Calculated properties

compound, symmetry, system, functional, remark, result
gaseous Al(OtBu)3, -, -, PBE0-D3(BJ), -, permanent dipole moment 0.00 D; HOMO level -7.75 eV; theoretical frontier orbital energy gap 7.31 eV; ZPE correction to the electronic energy 994.2 kJ/mol; standard molar entropy at 298 K 619 J/(mol K); harmonic frequency of the strongest IR band 1093 1/cm
beta-carborundum, -, "point defect Mo_{C}, +2 charge state, Mo displaced from the lattice site on relaxation, without phonon–carrier scattering", PBEsol (partly with r²SCAN force constants) + T-matrix and Boltzmann transport, "the same calculation in r2SCAN missed its lab check on dopants that give free carriers; the defect's scattering is probably a little low; may not be converged in the phonon mesh; from a small supercell, whose images affect the defect strongly", defect density threshold for 10% suppression of κ_ph at room temperature 1.3e+18 per cm³; defect density threshold for 50% suppression of κ_ph at room temperature 2.7e+19 per cm³
β-phase Si3N4(0001) covered by 6.0 OH and 6.0 NH per nm², -, "reaction O-H* + Ru(dmbd)(CO)3 → O-Ru(CO)3(dmbd·H)* (Ru(dmbd)(CO)3 = tricarbonyl(2,3-dimethylbutadiene)ruthenium), 1.50 nm² of surface per supercell", rev-vdW-DF2//r²SCAN+rVV10, not checked against measurements; the slab has a lower form, E(adsorbed products) − E(separated reactants) -0.29 eV
"freestanding HfO2 membrane with (112) faces and 8 cation layers, derived from the tetragonal P42/nmc polymorph", -, "reference cell for hkl: 3.6 × 3.6 × 5.2 Å, adsorbate loading per face: 5 H2O per 36 Å²", r²SCAN+rVV10, not checked against measurements, ΔE_bulk of the parent phase relative to the m-phase (P21/c) 127.8 meV per cation
SiHOCH(CH2N(CH3)2)(CH3)* + H* formation from SiH2OCH(CH2N(CH3)2)(CH3)* on a (111)-oriented Cu surface, -, -, optB88-vdW//rev-vdW-DF2, the same calculation in rev-vdW-DF2 missed its lab check, E_a from the adsorbed reactant 0.23 eV
the gas-phase reaction cyclo[C(CH(CH3)2)CH2CH2C(CH3)CHCH] → cyclo[C(C(CH3)2)CH2CHC(CH3)CHCH] + H2, -, -, ωB97M(2)//PBE0-D3(BJ), the same calculation in ωB97M-V missed its lab check on main-group barriers, activation enthalpy at 298 K (one step) 454.3 kJ/mol
ZrC, Fm-3m, "Ru migration by the vacancy mechanism, on Zr's site, paired with a vacancy of Zr", r²SCAN, -, Bader charge of Ru in the lowest-energy configuration 0.52 e; magnetic moment of Ru in the lowest-energy state 0.0 μ_B; relaxation volume in the lowest-energy state -3.8 Å^3; d_min(Ru-C) in the lowest-energy configuration 1.92 Å
amorphous In-Ga-Zn oxide (In:Ga:Zn = 1:1:2), -, "O atom (neighbours Ga at 1.87 Å (which has 3 O), Zn at 1.95 Å (4 O), Zn at 2.07 Å (4 O), In at 2.31 Å (6 O); 3.16 Å from the defect) at an O vacancy (charge +1; the missing O was bonded to 1 Ga and 2 Zn; nearest metals Ga at 1.8 Å, Zn at 2.0 Å, Zn at 2.4 Å, Zn at 3.5 Å and Zn at 3.7 Å)", HSE06 on r²SCAN geometries, a learned potential made the glass; this form is never the stable one in HSE06, integrated s spin density within the atom's PAW sphere 0.005 electrons; p-orbital spin population in the atom's PAW sphere 0.049 electrons
gas-phase abstraction Ru(dmpd)2 + CH3 → Ru(CH3C(CH2)CHC(CH2)CH2)(dmpd) + CH4, -, "dmpd: 2,4-dimethylpentadienyl", PBE0-D3(BJ)//ωB97X-D3(BJ), the same calculation in ωB97M-V missed its lab check on transition metals' reaction enthalpies, ΔH of reaction at 298 K -34.5 kJ/mol
breakdown of CCHCHCHCCHC already adsorbed on nickel (111) into CCHCHCHC* and CHC*, -, -, RPBE//rev-vdW-DF2, -, E_a from the adsorbed reactant 0.64 eV
otherwise H-passivated Si(001)-(2×1) surface, -, "band of the bend of GeH bonded to Ge and Si (the higher in wavenumber of 2 such; one mode per cell) at the reacting site after the step GeH3* → GeH* + H2(g) (at the two atoms of one dimer (Ge-GeH3 and Ge-H)), computational cell 2.4 nm² in area", rev-vdW-DF2, not checked against measurements; the product may have lower forms, I_IR per cell (E ⊥ surface) 1.2 km/mol
gas-phase reaction Zr(NMe2)3(NEt2) → ZrH(NMe2)3 + EtN=CHMe, -, -, transition-state theory on CCSD(T)//PBE0-D3(BJ), not checked against measurements; the saddle lies below the separated products, log10(k∞/s⁻¹) at 200 °C -4.5; log10(k∞/s⁻¹) at 300 °C -1.5; log10(k∞/s⁻¹) at 400 °C 0.7
InGaZnO4 quenched into the amorphous state at 270 K ps⁻¹, -, "In atom (bonded to 6 O; 3.38 Å from the defect) at an O vacancy holding two H (charge 0; as two H on metals; the missing O was bonded to 1 In, 1 Ga and 2 Zn; nearest metals Ga at 1.9 Å, Zn at 2.1 Å, Zn at 3.1 Å, In at 3.3 Å and In at 3.4 Å)", r²SCAN, "such values missed their lab check, which had only other elements; a learned potential made the glass; includes a lasting rearrangement of the glass", ¹¹⁵In NMR quadrupolar coupling parameter C_Q 145 MHz; asymmetry parameter η of the electric field gradient tensor 0.83
"MIM structure with a monoclinic ZrO2(010) dielectric, TiN(001) electrodes and 5.5 × 10¹⁴ cm⁻² of excess O", -, O atom (bonded to 4 Zr at 2.13 to 2.34 Å; 4.5 Å into the monoclinic ZrO2(010) from the electrode's outer plane) in a stack, r²SCAN ΔSCF, atoms' shifts narrowly missed their lab check; one small model of the interface; the shift's zero is unsure by a few tenths of an eV, O 1s XPS chemical shift referenced to the average binding energy of sites 3 to 5.5 Å from the metal in monoclinic ZrO2(010) 0.31 eV
bare Pt(111) slab, -, "bis(tert-butylimido)bis(dimethylamido)molybdenum adsorbed, 1.07 nm² of surface per supercell", transition-state theory on rev-vdW-DF2//r²SCAN+rVV10, this method missed its lab check on desorption; its electronic state is in doubt, Arrhenius parameter E_a of molecular desorption at 250 °C 2.88 eV; log10 of the rate constant for non-dissociative desorption in s⁻¹ at 150 °C -10.0; log10 of the rate constant for non-dissociative desorption in s⁻¹ at 250 °C -3.5; log10 of the rate constant for non-dissociative desorption in s⁻¹ at 350 °C 1.0; log10 of the rate constant for non-dissociative desorption in s⁻¹ at 450 °C 4.2
gaseous Hf(OSi(OH)(OSiH3)2)I3, -, -, ωB97X-D3(BJ), -, permanent dipole moment 4.74 D
alpha-quartz silicon dioxide, P3_221, "point defect Au_{i}, charge +2, spin 1/2, about C2 symmetry, nucleus: O with 2 Si at 1.57 to 1.64 Å, 4.17 Å from the atom with the most spin, mean of 2 alike", HSE, -, ¹⁷O A-tensor eigenvalue of smallest magnitude 0.55 MHz; ¹⁷O principal hyperfine coupling constant (middle by magnitude) 0.84 MHz; largest-magnitude principal value of the ¹⁷O hyperfine tensor -2.64 MHz; core-polarization contribution to the ¹⁷O isotropic hyperfine coupling constant 0.92 MHz
single F-for-O substitution in an amorphous oxide with cation composition In:Ga:Zn = 5:1:6, -, "O site, first coordination shell in the undefected structure: 3 In at 2.14, 2.20, 2.21 Å", DD-PBE0, a learned potential made the glass; not checked against measurements; one site in one model, "ΔE_rxn of O vacancy filling (½F2 reference, charge 0 → +1, E_F = E_C, negative when favored) -4.02 eV; ΔE_rxn of O vacancy filling (½F2 reference, charge +2 → +1, E_F = E_C, negative when favored) -4.31 eV"
the gas-phase dissociative ionization e⁻ + Mo(allyl)3 → Mo(allyl)2⁺ + allyl + 2 e⁻, -, -, r²SCAN-D4//ωB97X-D3(BJ), not checked against measurements, 0 K thermochemical limit for the reaction 8.69 eV
dual cation-doped m-Hf0.5Zr0.5O2 (P21/c) with La on 6.25% and Ge on 3.12% of cation sites and charge-compensating vacancies on 1.56% of O sites, -, "no applied stress, one SQS realization with cell contents Zr15Hf14La2GeO63", r²SCAN+rVV10, not checked against measurements, average high-frequency dielectric constant ε_∞ 4.70
bare W(110) slab, -, "reaction MoCl5 → MoCl4* + Cl* at a full inhibitor layer of 1-hexene (bound by BuCHCH2 → C6H11* + ½ H2; 3.4 per nm²), 1.48 nm² supercell, gas pressure 10 Pa", transition-state theory on optB88-vdW//r²SCAN+rVV10, "not checked against measurements; from a constrained structure, not a true saddle; other bonds change too; the inhibitors move aside, over an unknown barrier; the rate leaves out the wait in a deeper state, so may be far too fast; the top may be a constrained point on the way into the layer; with estimated vibrations", base-10 logarithm of the reverse rate coefficient in s⁻¹ at 400 °C -3.8
polar o-Hf0.5Zr0.5O2 co-doped on the cation sublattice with Gd (12.5%) and Ta (12.5%), -, "no applied stress, one SQS realization with cell contents Hf12Zr12Gd4Ta4O64", HSE, -, "mean strain-clamped static permittivity, electronic plus ionic 25.3; ε_11^S (static, a = long axis) 21.0; b-axis static k value at fixed strain 27.6; static dielectric constant along the polar c axis at fixed strain 27.2"
the reaction SiN(C(CH3)(NCH3))(CH3)* → Me-amd* + Si* on Ni-terminated δ-Ni2Si(100) (axes b < a < c), -, "Me-amd: N,N'-dimethylacetamidinate", harmonic transition-state theory on r²SCAN+rVV10//rev-vdW-DF2, the same calculation in rev-vdW-DF2 missed its lab check on barriers; the surface itself rearranges, "log10 k_fwd (s⁻¹) at 200 °C 6.0; log10 k_fwd (s⁻¹) at 300 °C 7.1; log10 k_fwd (s⁻¹) at 400 °C 7.9; log10 k_b (s⁻¹ per site, unit coverages) at 300 °C 8.8"
atomic O adsorbed on Ru(0001) precovered with 1.3 (Cp) per nm², -, 1.59 nm² cell, r²SCAN+rVV10//rev-vdW-DF2, the same calculation in rev-vdW-DF2 missed its lab check on clean surfaces; the clean surface's cell may differ in width, change in adsorption energy relative to the clean surface (positive = weaker binding) 0.05 eV
gaseous Ga(NMe2)2, -, name: bis(dimethylamido)gallium, ωB97M-V//ωB97X-D3(BJ), not checked against measurements, vertical IE 7.29 eV; adiabatic ionisation energy 6.20 eV; EA_vert 1.12 eV; EA (adiabatic) 1.69 eV; anion VDE 2.01 eV
MnP-type nickel monosilicide, Pnma, "nickel-vacancy-assisted migration of nickel-site cobalt, path: the lowest for long-range travel along one line", r²SCAN, a rival form or path lies close; not checked against measurements, "migration volume (positive if pressure raises the barrier) 3.1 Å^3; slope of migration energy vs. tensile biaxial strain in the (001) plane -148 meV/%; dE_m/dε (uniaxial stress ∥ [100], tensile ε > 0) -37 meV/%"
borophosphosilicate glass with three B and two P to 14 Si (modelled as Si28B6P4O75), -, one Ne atom, transition-state theory on rev-vdW-DF2 on r²SCAN+rVV10 geometries, "not checked against measurements; the glass is a bond-switching model; uncertain by an order of magnitude or more; a real film may be far more permeable; in some cells the top is approximate, as no saddle converged", "dilute-gas permeability at 25 °C (log10 of the value in mol/(m s Pa), median of 5 cells) -20.1; dilute-gas permeability at 200 °C (log10 of the value in mol/(m s Pa), median of 5 cells) -17.6; dilute-gas permeability at 400 °C (log10 of the value in mol/(m s Pa), median of 5 cells) -16.3; dilute-gas permeability at 900 °C (log10 of the value in mol/(m s Pa), median of 5 cells) -15.0"
*Ir(CH2CHCH2)2 + *O → *Ir(CH2CHCH2)(CH2CHCH) + *OH on Ir(211), -, -, harmonic transition-state theory on r²SCAN+rVV10//rev-vdW-DF2, the same calculation in rev-vdW-DF2 missed its lab check on barriers, "log10 of the forward rate constant in s⁻¹ at 200 °C, per site at unit coverages -3.1; log10 of the forward rate constant in s⁻¹ at 300 °C, per site at unit coverages -0.4; log10 of the forward rate constant in s⁻¹ at 400 °C, per site at unit coverages 1.5; log10 k_b (s⁻¹ per site, unit coverages) at 300 °C -2.0"
"dissociative ionization of gaseous TiCl3(O2CH) by electron impact to give TiCl3, rearranged O2CH⁺ and 2 outgoing electrons", -, -, ωB97M-V//ωB97X-D3(BJ), not checked against measurements, 0 K thermochemical limit for the reaction 11.26 eV
polar o-HfO2 co-doped on the cation sublattice with Y (6.25%) and Nb (6.25%), -, "(001)-oriented film at +2% biaxial strain, single Hf28Y2Nb2O64 special quasirandom structure", GGA-PBEsol, not checked against measurements, "mean strain-clamped static permittivity, electronic plus ionic 26.4; ε_⊥ (static, normal to the film plane, fixed strain) 26.0; average high-frequency dielectric constant ε_∞ 5.21; ε_11^S (static, a = long axis) 22.2; b-axis static k value at fixed strain 30.9; static dielectric constant along the polar c axis at fixed strain 26.0"
the gas-phase reaction GeH2Et2 → GeHEt2 + H, -, -, PBE0-D3(BJ), -, BDE at 298 K 342.3 kJ/mol; ΔS of reaction at T = 298 K and p = 1 bar 125 J/(mol K)
substitutional Bi on the Ga site in freestanding GaSe monolayer, -, -, r²SCAN+rVV10, -, stable charge state at midgap Fermi level 0.00 e